Simulation summary

Q: What does DFT-HSE06 give for the oxygen vacancy with an added fluorine atom near the interface of amorphous SiO2 deposited on β-Ga2O3(-201) (1.0 Å into the β-Ga2O3 from interface 1) (remark: one site in one model)?
A: The net magnetic moment (spin only) in charge state -1 is 0.00 μ_B, the nearest-neighbor distance of the F atom, to Ga, charge state -1 is 1.896 Å and the q_IAO(F), charge state -1 is -0.45 e.

Q: What does DFT-r2SCAN give for the B–O complex (B_Si–O_i) in 4H-silicon carbide (P63mc, no. 186) (4H polytype, charge -1, Cs symmetry, local vibrational mode: the 2nd highest of 5, mostly of atoms other than the defect's B and O) (remark: may lie within the host's longitudinal optical band)?
A: The isotopic shift Δν in the harmonic approximation (¹⁰B relative to ¹¹B at the B atom of the defect) is 1.7 cm^-1 and the ¹²C→¹³C isotope shift of the harmonic frequency for one C atom 1.75 Å from the defect's B is -25.9 cm^-1.

Q: What does HSE06 on r2SCAN geometries give for a Zn atom (bonded to 4 O; to 5 O without the defect; 2.84 Å from the defect) at interstitial H (charge +1; as a hydroxyl; nearest metals In at 2.6 Å, In at 2.6 Å, In at 2.6 Å, In at 2.8 Å and Zn at 2.8 Å) in amorphous In-Zn mixed oxide with a molar In-to-Zn ratio of 5:1 (remark: such values missed their lab check; a learned potential made the glass; includes a lasting rearrangement of the glass)?
A: The C_Q(⁶⁷Zn) is -23.0 MHz.

Task: estimate the optB88-vdW//rev-vdW-DF2 result for SiH2I2 adsorbed on the Ni/Si-terminated (111) surface of NiSi precovered with 1.3 iPr-amd per nm² (1.54 nm² cell, iPr-amd: N,N'-diisopropylacetamidinate) (remark: the same calculation in rev-vdW-DF2 missed its lab check on clean surfaces; an adsorbed state may be short-lived).
Answer: E_ads (negative if bound) -0.81 eV

Q: What does harmonic transition-state theory on rev-vdW-DF2 give for the reaction Ir(MeCp)(chd)* → Ir(cyclo[C(CH2)CHCHCHCH])(chd)* + H* on Ir(100) (chd: 1,3-cyclohexadiene) (remark: this method missed its lab check on barriers)?
A: The log10 of the reaction probability per gas-surface collision at 300 °C is 0.0.

Task: estimate the PBE0-D3(BJ) on r2SCAN+rVV10 geometries result for one Ar atom in Si44O66 model of amorphous SiOₓ with x = 1.5 (at one cell's lowest site, centred 3.1 Å from the nearest atom of the undisturbed glass, closest contact Ar to O 3.13 Å) (remark: not checked against measurements; the glass is a bond-switching model).
Answer: energy of solution from the gas phase (negative if energetically favourable) -0.21 eV

Task: estimate the r2SCAN molecular dynamics result for one impact of a neutral 25 eV Ar atom on initially bare W(110), after adding 14.2 F per nm² (incident along the normal, aimed at a point 0.1 Å from the highest atom, which is F, on a line that passes 0.08 Å from F 1.6 Å above the top and 1.37 Å from W at the top, slab at 0 K, depths below the host's highest atom, negative above it) (remark: one trajectory, not a mean).
Answer: distance between the projectile and the closest atom at time 1.2 fs 3.22 Å, distance between the projectile and the closest atom at time 7.1 fs 2.57 Å, distance between the projectile and the closest atom at time 13 fs 1.95 Å, distance between the projectile and the closest atom at time 20.5 fs 1.52 Å, distance between the projectile and the closest atom at time 21.8 fs 1.53 Å and distance between the projectile and the closest atom at time 48.7 fs 2.20 Å

Q: What does r2SCAN on HSE06 geometries give for Si-site Re (Re_Si) in zincblende Si0.5Ge0.5 (F-43m, no. 216) (an ordered alloy, charge +1, spin 1, about Td symmetry, nucleus: Si with 4 Ge at 2.40 Å, 7.85 Å from the atom with the most spin, mean of 12 alike)?
A: The spin density integrated over the atom's Voronoi cell is 0.002 electrons.

Task: estimate the r2SCAN+rVV10 result for the reaction Hf* + 4 F* + HNMe2(g) → Hf vacancy + HfF3(NMe2)(g) + HF(g) at a top Hf atom (originally bonded to 6 F; already out on the surface, 6.3 Å from its lattice site) on fluorine-terminated m-HfO2(-111) with a F surface density of 18.3 nm⁻² (in a rebuilt form of the surface, 1.31 nm² cell) (remark: this method missed its lab check on which materials etch; the surface has many rebuilt forms, and lower ones may exist; the surface is metastable, as it has a lower form).
Answer: overall ΔE per removed atom 3.69 eV

Task: estimate the HSE06 on r2SCAN+rVV10 geometries result for planar-constrained hexagonal h-GaN with 33.3% of the cations replaced by Gd (clamped to the wurtzite phase's (0001) plane at -1% biaxial strain, one quasi-random Ga32Gd16N48 cell) (remark: not checked against measurements; 4f levels left out).
Answer: anion-aligned VBM shift from the wurtzite film 0.42 eV and conduction band offset (this phase's CBM minus the wurtzite film's, aligned on the anions) -0.15 eV

Task: estimate the DFT-r2SCAN result for a Ga atom (bonded to 5 O; 3.85 Å from the defect) at an O vacancy holding one H (charge +1; as H on metal; the missing O was bonded to 1 Ga and 3 Zn; nearest metals Zn at 2.0 Å, Zn at 2.2 Å, Ga at 2.3 Å, Zn at 2.7 Å and Zn at 3.3 Å) in a-In–Ga–Zn–O with cation ratio In:Ga:Zn = 2:1:2 (remark: such values missed their lab check; a learned potential made the glass).
Answer: ⁷¹Ga quadrupolar coupling constant C_Q -13.6 MHz and EFG tensor asymmetry 0.56

Q: What does HSE06 on r2SCAN geometries give for a Ga atom (neighbours O at 1.87, 1.87, 2.07 and 2.12 Å; nearest metal Ga at 2.97 Å; 3.71 Å from the defect) with the most spin in its sphere at an O vacancy holding one H (charge 0; as H on metal; the missing O was bonded to 1 In and 2 Ga; nearest metals Ga at 1.8 Å, Ga at 2.2 Å, In at 2.2 Å, Ga at 2.9 Å and Ga at 3.3 Å) in amorphous In-Ga mixed oxide with a molar In-to-Ga ratio of 1:5 (remark: a learned potential made the glass; it may ionize in a larger cell; this form is never the stable one in HSE06)?
A: The s-orbital spin population in the atom's PAW sphere is 0.155 electrons, the l = 1 projected spin population in the atom's PAW augmentation sphere is 0.110 electrons and the d-projected spin population within the atomic PAW sphere is 0.011 electrons.

Task: estimate the r2SCAN ΔSCF result for an O atom (neighbours Zn at 1.85 Å (which has 3 O), Ga at 1.87 Å (4 O), Ga at 1.91 Å (4 O); 1.99 Å from the defect) at an O vacancy (charge +2; the missing O was bonded to 1 Ga and 2 Zn; nearest metals Zn at 1.8 Å, Ga at 1.9 Å, Zn at 2.2 Å, Ga at 3.1 Å and Zn at 3.4 Å) in amorphous Ga-Zn mixed oxide with a molar Ga-to-Zn ratio of 1:2 (remark: not checked against measurements; a learned potential made the glass; includes a lasting rearrangement of the glass; without the cell's charged background, about 0.2 eV higher per unit of positive charge).
Answer: E_B(O 1s) − ⟨E_B(O 1s, defect-free film)⟩ 0.60 eV

Task: estimate the r2SCAN with half a core hole result for an O atom (neighbours Zn at 2.03 Å (which has 5 O), In at 2.11 Å (6 O), In at 2.12 Å (5 O), In at 2.34 Å (6 O)) in amorphous In-Ga-Zn oxide (In:Ga:Zn = 2:3:1) (defect-free, quenched sample 7, 1 eV broadening, energy scale calibrated to ZnO's measured peak) (remark: such values missed their lab check; a learned potential made the glass).
Answer: O K-edge absorption onset at a cross section of 0.25 Mb 531.50 eV, O K-edge XAS centroid (528–548 eV) 538.45 eV, O K-edge NEXAFS peak position (1st of 4) 533.2 eV, E_peak (O K-edge XAS, 2nd of 4 peaks) 538.2 eV, O K-edge absorption peak energy (3rd of 4 peaks) 540.1 eV and position of the 4th of 4 absorption peaks at the O K edge 544.6 eV

Task: estimate the LAK on r2SCAN geometries result for an O atom (bonded to 3 In and 1 Zn at 2.01 to 2.55 Å) in a-In–Ga–Zn–O with cation ratio In:Ga:Zn = 5:1:6 (defect-free, quenched sample 6) (remark: such values missed their lab check; a learned potential made the glass).
Answer: ¹⁷O C_Q 0.96 MHz

Task: estimate the DFT-r2SCAN result for Ga on Si's site near the interface of amorphous SiO2 on amorphous InGaZnO4 (model 2) (0.6 Å into the amorphous SiO2 from interface 1, at a site bonded to 4 O) (remark: one site in one model; the same calculation in HSE06 missed its lab check).
Answer: (0/-1) charge transition level above the VBM of amorphous InGaZnO4 0.16 eV

Task: estimate the DFT-r2SCAN result for Li on Ga's site at the threading edge (a-type) dislocation in GaN (P63mc) (Burgers vector 1/3⟨11-20⟩, line along [0001], glide plane (1-100), core structure: 5/7 ring, one defect per 10.4 Å of line).
Answer: nearest-neighbor distance of Li at the dislocation core, charge state 0 1.86 Å, Löwdin charge on Li at the dislocation core in charge state 0 0.79 e, core-centre distance of the minimum-energy site, charge 0 1.4 Å and excess Voronoi volume, in the undecorated dislocation core, of the lowest-energy site for defect charge 0 12.8 %

Q: What does DD-PBE0 give for missing oxygen atom in amorphous In-Ta oxide with an In-to-Ta atomic ratio of 5:1 (remark: a learned potential made the glass; leaves out levels buried in the valence band; some of its traps are shallow in r2SCAN, and may ionise in a larger cell)?
A: The site-to-site spread (SD) of the occupied defect Kohn-Sham eigenvalue, charge state 0 is 0.52 eV.

Q: What does DFT-r2SCAN give for Mg-Ta codoped zincblende GaN with 16.7% and 8.33% of the cations replaced, respectively (stress-free, one quasi-random Ga36Mg8Ta4N48 cell) (remark: not checked against measurements)?
A: The energy relative to the wurtzite phase is 80.7 meV per formula unit.

Q: What does DFT-HSE06 give for an O vacancy with added 2 H near the interface of amorphous La2O3 on amorphous SiO2 (0.5 Å into the amorphous La2O3 from interface 1) (remark: one site in one model; the passivant doesn't stay bonded at the defect; includes a wider rearrangement of the stack; an unsure charge correction; this method missed its lab check)?
A: The (+4/+2) charge transition level above the VBM of amorphous La2O3 is 2.43 eV.

Q: What does DD-r2SCAN give for a La vacancy (V_La) in rhombohedral lanthanum aluminate (net spin 2 μB at charge -1 and 1 μB at charge -2) (remark: from an extrapolated curve; such barriers missed their lab check, and real ones can be far lower)?
A: The classical hole trapping barrier from configuration-coordinate potential energy curves, defect charge -2 before capture is 0.00 eV and the Marcus barrier for hole capture in charge state -2 is 0.00 eV.

Q: What does DD-r2SCAN give for Ir on In's site in bixbyite In2O3 (Ia-3) (on the In site with 6 O neighbours at a mean 2.18 Å, net spin 2 μB at charge +2 and 1 μB at charge +1) (remark: the host also self-traps holes; such barriers missed their lab check, and real ones can be far lower)?
A: The Marcus barrier for hole capture in charge state +1 is 0.18 eV.

Q: What does rev-vdW-DF2 give for the reaction HCOOH* → HCO* + OH* on Ru(0001) precovered with 1.3 hfac per nm² (1.59 nm² cell, hfac: hexafluoroacetylacetonate) (remark: not checked against measurements; an adsorbed state may be short-lived)?
A: The energy of reaction with all species adsorbed separately is -0.34 eV.

Q: What does DFT-HSE06 give for Zn-site Ir (Ir_Zn) in zincblende zinc sulfide?
A: The zero-phonon line for electron capture in charge state +1 is 2.44 eV, the lattice relaxation energy for electron capture by the +1 charge state is 0.38 eV, the average vibrational quantum for electron capture by a centre of charge +1 is 38 meV, the HR factor S, lower limit (e⁻ capture, charge state +1) is 9.9, the classical barrier height E_b for radiationless electron capture at defect charge +1 is 2.80 eV and the photoluminescence peak energy for radiative recombination of a conduction-band electron with the defect in charge state +1 is 2.06 eV.